Computed values

crystal & space group & functional & result \\
\hline
AlNaH$_{4}$ & Imma, No. 74 & DFT (r2SCAN) & average E$_{des}$ (full H$_{2}$ desorption) 0.62 eV per molecule; theoretical gravimetric H$_{2}$ release capacity 7.47 % \\
hexagonal Li$_{3}$P & - & DFT (r2SCAN) & formation enthalpy -0.80 eV/atom \\
NbLi$_{4}$O$_{5}$ & P1, No. 1 & DFT (r2SCAN) & theoretical E$_{gap}$ 3.91 eV \\
Cr7Ge & P-4m2 & DFT (PBEsol) & net magnetic moment μ 0.27 Bohr magnetons per atom \\
Cr$_{6}$Ni$_{6}$BaGeO$_{18}$(3$\bar{1}$$\bar{2}$1) & R$\bar{3}$, No. 148 & DFT (r2SCAN) & γ$_{surf}$ 1.41 J/m2 \\
BiGaZr$_{5}$ & P$\bar{6}$, No. 174 & DFT (r2SCAN) & mass density 7.75 g/cm³; energy relative to competing phases 44 meV/atom; cohesive energy per atom 5.21 eV/atom; total DOS at the Fermi energy 0.66 per eV per atom \\
Ti$_{4}$Hg$_{2}$N$_{3}$ & R$\bar{3}$m, No. 166 & DFT (r2SCAN) & average volume per atom 12.8 A^3/atom \\
TaFe2Rh & P4/nmm & DFT (r2SCAN) & average volume per atom 13.8 A^3/atom \\
ZnCo$_{6}$Ta(331) & Fm$\bar{3}$m, No. 225 & DFT (r2SCAN) & γ$_{surf}$ 2.43 J/m2 \\
CuSc2TeO6 & Pnma, No. 62 & r2SCAN+rVV10 & mass density 4.94 g/cm³; energy relative to competing phases 61 meV/atom; cohesive energy per atom 5.64 eV/atom \\
SrBiCoSbO6 & P-1 & r2SCAN+U & average volume per atom 12.8 A^3/atom \\
Rh(BF4)F2 & P-1 & DFT (r2SCAN) & average volume per atom 11.8 A^3/atom \\